Computed values

- amorphous InGaZnO4 of low density (5.24 g/cm³), O atom (bonded to 2 In and 1 Ga; 2.81 Å from the defect) at an O vacancy (charge +2; the missing O was bonded to 2 Ga and 1 Zn; nearest metals Zn at 2.3 Å, Ga at 2.5 Å, Ga at 2.7 Å, In at 3.3 Å and Ga at 3.8 Å): LAK on r²SCAN geometries (remark: such values missed their lab check; a learned potential made the glass; includes a lasting rearrangement of the glass; the sign means little, as η is near 1) C_Q(¹⁷O) -2.77 MHz
- W at the Rh(111)/α-quartz SiO₂(0001) coincidence interface with O-terminated SiO₂, one solute per 0.81 nm² of interface, lattice-matched at 13:4 surface cells with a 13.9° twist, mismatch strain of -1.5% and -1.5% taken up by SiO₂: PBEsol (remark: the same calculation in r2SCAN missed its lab check; an idealized interface, with no sites tried inside the SiO2; the fracture surfaces are metastable; the bare oxygen-rich face may have a lower form) change in ideal work of separation per segregant atom, Rice-Wang thermodynamic model, segregant on the Rh fracture surface (negative if embrittling) 0.93 eV
- amorphous mixed oxide of indium, gallium and zinc in the atomic proportions 4:1:1, O atom (bonded to 3 In and 1 Ga; 3.32 Å from the defect) at an O vacancy holding one H (charge -1; as H on metal; the missing O was bonded to 2 In and 2 Ga; nearest metals Ga at 1.8 Å, Ga at 2.2 Å, In at 2.3 Å, In at 2.3 Å and Ga at 3.4 Å): r2SCAN (remark: not checked against measurements; a learned potential made the glass; the structure isn't a minimum in HSE06; it may ionize in a larger cell; metals trap two of the electrons, and in HSE06 such forms are almost never as stable as charge +1; without the cell's charged background, about 0.2 eV higher per unit of positive charge; with the core hole its sign may differ) initial-state O 1s core-level shift (CLS) from the mean O binding energy in the defect-free film 0.23 eV, O 1s binding energy shift without final-state effects, relative to the same atom in the absence of the defect -0.07 eV
- gas-phase abstraction MoH2Cp2 + NH2 → MoHCp2 + NH3: transition-state theory with Eckart tunneling on ωB97M-V//ωB97X-D3(BJ) (remark: not checked against measurements; overstated, as the saddle lies below the reactants) decadic logarithm of the fraction of reactive collisions in the infinite-pressure limit at 100 °C -2.5, decadic logarithm of the fraction of reactive collisions in the infinite-pressure limit at 200 °C -2.6, decadic logarithm of the fraction of reactive collisions in the infinite-pressure limit at 300 °C -2.7, decadic logarithm of the fraction of reactive collisions in the infinite-pressure limit at 400 °C -2.8
- hydroxylated m-ZrO₂(1̄11) slab carrying 4.5 bridging OH per nm², reaction [C6H6N]* + Ru(tmm)(CO)3 → [C6H6N]Ru(tmm)(CO)2* + CO (Ru(tmm)(CO)3 = tricarbonyl(trimethylenemethane)ruthenium) at a full inhibitor layer of aniline (bound by aniline + OH* → C6H6N* + H2O; 2.3 per nm²), supercell area 1.33 nm², p_gas = 10 Pa: transition-state theory on optB88-vdW//r²SCAN+rVV10 (remark: not checked against measurements; an unconfirmed saddle; the separated products may be too high; with estimated vibrations) log10 of the site-normalised net rate (s⁻¹) at 150 °C, parallel reactions not considered -12.1, log10 of the site-normalised net rate (s⁻¹) at 250 °C, parallel reactions not considered -9.9, log10 of the site-normalised net rate (s⁻¹) at 350 °C, parallel reactions not considered -8.3
- bis(1-dimethylamino-2-methyl-2-propoxo)nickel adsorbed on α-cristobalite SiO2(101) with 4.9 single silanols per nm², molecular adsorption, coverage 0.61 nm⁻²: r²SCAN+rVV10 slab deformation energy 0.61 eV, deformation energy of the adsorbate 0.17 eV, adsorbate-surface interaction energy relative to the deformed fragments -2.59 eV, ΔEc,nl on adsorption (nonlocal dispersion term) -0.64 eV
- Al₃Ge₂NiY₃ (P6̄2m), cell and coordinates from the r²SCAN meta-GGA: r²SCAN + Boltzmann transport with a constant mean free path (remark: this method missed its lab check; a component's sign depends on the scattering that is assumed; the bands' parts of the mean Hall coefficient nearly cancel, so unequal scattering could change even its sign) ordinary Hall coefficient R0 at 295 K in a weak field parallel to a (negative for electron-like carriers) -0.419 ×10⁻¹⁰ m³/C, low-field ordinary Hall coefficient RH at 295 K for B ∥ c -1.25 ×10⁻¹⁰ m³/C, 295 K ordinary Hall coeff. (low field, avg. over directions, − for electrons, + for holes) -0.695 ×10⁻¹⁰ m³/C
- gas-phase reaction SiF2(CH3)2 → SiF2CH2 + CH4: PBE0-D3(BJ) (remark: the same calculation in ωB97M-V missed its lab check on main-group barriers) activation enthalpy at 298 K (one step) 373.5 kJ mol⁻¹, one-step entropy of activation (298 K, 1 bar) 7 J/(mol K)
- gas-phase OH⁺ formation via e⁻ + ScH₂(OH) → ScH₂ + OH⁺ + 2e⁻: B2GP-PLYP-D3(BJ)//ωB97X-D3(BJ) (remark: not checked against measurements) thermochemical threshold Eth(0 K) 18.61 eV
- an isolated pair of neutral Ne and Na atoms, lowest electronic state found, spin-unrestricted: scalar-relativistic r²SCAN net number of unpaired electrons at 2.4 Å 1, net number of unpaired electrons at 2.6 Å 1, net number of unpaired electrons at 2.8 Å 1
- bare alpha-Al₂O₃ (0001), C atom (bonded to 3 H and C; C-C 1.55 Å; one of 3 alike) of intact adsorbed W(NtBu)2(NMe2)2, adsorption density 0.73 nm⁻²: r²SCAN on r²SCAN+rVV10 geometries ground-state q_Bader(C) -0.04 e, atoms-in-molecules (AIM) charge on C with the core vacancy present and its charge counted -1.10 e, Bader electrons gained by the adsorbate upon core-hole creation (overestimates the charge transfer) 0.17, spread of initial-state C 1s binding-energy shifts over like sites (maximum minus minimum) 0.12 eV
- clean Cu(111) surface, RuO4 adsorbed on a full inhibitor layer of butylamine (bound by BuNH2 → C4H10N* + ½ H2; 6.1 per nm²), cell footprint 1.48 nm²: r²SCAN+rVV10 (remark: it binds more strongly between the inhibitors; the adsorbed precursor is ionized, so this holds only at about one per cell) shortest oxygen–hydrogen distance, from the molecule to an inhibitor 2.43 Å, z(Ru, precursor) − z(top heavy atom, undisturbed layer) 3.0 Å, net charge of the adsorbed molecule by Bader charge analysis -0.44 e
- dissociative attachment of a free electron to NiCl₂(PH₃) (gas phase, products NiCl(PH₃)⁻ and Cl): ωB97M-V//ωB97X-D3(BJ) (remark: not checked against measurements; unsure, as CCSD(T) disagrees; the double hybrid and the other functionals disagree) thermochemical threshold Eth(0 K) 1.94 eV
- the reaction Ru(dmbd)(CO)3(g) + 6 AlH3(N(CH3)3)(g) → RuAl6(s) + dmbd(g) + 6 N(CH3)3(g) + 3 CO(g) + 9 H2(g), dmbd: 2,3-dimethylbutadiene: CCSD(T) with measured sublimation enthalpies and rev-vdW-DF2's formation energy of the solid ΔHr at 298 K 0.34 eV
- a free-standing (101) film of 5 cation layers cut from tetragonal (P42/nmc) Hf0.5Zr0.5O2, indexed on a 3.6 × 3.6 × 5.2 Å cell, Hf and Zr in alternate planes, with 4 H2O taken up on each face per 45 Å² cell: r²SCAN+rVV10 (remark: not checked against measurements; it may have no barrier to the lower form; sensitive to the arrangement of H; only metastable) mean d(M–O_3c) on the lower-E_vac face 2.08 Å, average Bader charge of O bonded to 3 cations at the surface with the lower vacuum level -1.29 e, mean d(M–O_4c) on the lower-E_vac face 2.24 Å, average Bader charge of O bonded to 4 cations at the surface with the lower vacuum level -1.33 e, average cation–OH bond length for OH coordinated to 1 cation on the lower-vacuum-level face 2.11 Å, mean net charge per OH from Bader analysis (bound to 1 cation, lower-vacuum-level face) -0.70 e
- zincblende indium phosphide (F4̄3m), tin at the phosphorus position (Sn_P), defect charge -1, conc. 1E20 cm-3, temp. 300 K, relaxation-time approx., w/o free-carrier scattering: r²SCAN + T-matrix and Boltzmann transport (remark: this method missed its lab check on dopants that give free carriers; the defect's scattering is probably a little low) phonon frequency at 50% cumulative lattice thermal conductivity 1.2 THz, phonon MFP Λ at κ_cum/κL = 50% 240 nm
- the gas-phase dissociation TiCl2(OH) → TiCl(OH) + Cl: ωB97M-V//ωB97X-D3(BJ) (remark: not checked against measurements) bond dissociation energy at 0 K 4.65 eV
- gaseous HfCpH2, name: (cyclopentadienyl)dihydridohafnium: B2GP-PLYP-D3(BJ)//ωB97X-D3(BJ) (remark: not checked against measurements; a ground state's spin is unsure) adiabatic electron affinity (AEA) 0.43 eV, E(neutral) − E(anion) at the anion's equilibrium geometry 0.54 eV
- bare RuAl(110), N atom (in C6H18N3Si; bonded to 2 C and Si; N-C 1.42 to 1.46 Å, N-Si 1.81 Å) of reacted SiH(NMe2)3 (split into C6H18N3Si (on Ru) and H (on Ru)), coverage 1.00 per nm²: r²SCAN+rVV10 (remark: other products may be lower) Δz above the uppermost heavy atom of the adsorbate-free surface 3.1 Å
- Al(CH3)3 adsorbed on Al/Ni-terminated NiAl(110) precovered with 3.2 CH2CHCH2 per nm², 0.94 nm² cell: rev-vdW-DF2 net adsorbate charge (Bader partitioning of the electron density) -0.17 e, Δφ on adsorption 0.52 eV, highest adsorbate normal-mode frequency (harmonic approximation) 3018 cm⁻¹
- scandium trialuminide (Al₃Sc) (Pm3̄m), palladium at the scandium position (Pd_Sc): PBEsol on r²SCAN geometries (remark: not checked against measurements) solution energy of Pd relative to bulk Pd and bulk Sc 1.24 eV
- tBuCOOH adsorbed on Si0.5Ge0.5(100)-(2×1), with one H on each dimer atom, molecular adsorption, coverage 0.82 nm⁻²: rev-vdW-DF2//r²SCAN+rVV10 (remark: not checked against measurements; one random arrangement of the alloy; at best metastable, as a reacted form is lower in r2SCAN+rVV10) adsorption energy (negative if bound) -0.36 eV
- amorphous SiOCN with 11% H (modelled as Si40O40N18C10H14), reaction Si-C + NH3 → Si-NH2 + H-C of one molecule with one Si-C bond, at one 1.84 Å bond picked as typical, with the attacked Si bonded to 1 O and 3 C, and the leaving C to 2 H and 2 Si at angles of 105°, 109° and 114° to the bond: PBE0-D3(BJ) on r²SCAN+rVV10 geometries (remark: the same calculation in r2SCAN+rVV10 missed its lab check on reaction energies; the glass is a bond-switching model) ΔE_rxn (vs. free molecule + empty glass, negative = favourable) 0.51 eV
- ZrO₂:Lu,Nb (6.25 and 6.25 cat%, respectively) in the monoclinic P21/c phase, fully relaxed, single Zr₂₈Lu₂Nb₂O₆₄ SQS: r²SCAN+rVV10 (remark: not checked against measurements) computed bandgap (counting any defect levels) 3.52 eV